{"compound": "tetragonal Co₂IrPd", "space_group": "P4/mmm", "method": "r2SCAN meta-GGA", "bulk modulus [GPa]": 217}
{"compound": "triclinic MgMn₂(PO₄)₂F₂", "space_group": "P1", "method": "r2SCAN+U", "nearest neighbours (P–O) [Å]": 1.52, "nearest neighbours (Mn–F) [Å]": 1.85, "nearest neighbours (Mn–O) [Å]": 1.88, "nearest neighbours (Mg–F) [Å]": 2.00}
{"compound": "hexagonal LiHg₃", "space_group": "P6₃/mmc", "method": "r2SCAN meta-GGA", "reflectance (450 nm) [%]": 75, "reflectance (550 nm) [%]": 77, "reflectance (633 nm) [%]": 72, "reflectance (650 nm) [%]": 71}
{"compound": "D022 Mn₃Ge", "method": "r2SCAN meta-GGA", "mean Bader basin volume (Mn) [Å³]": 11.8, "mean Bader basin volume (Ge) [Å³]": 16.1}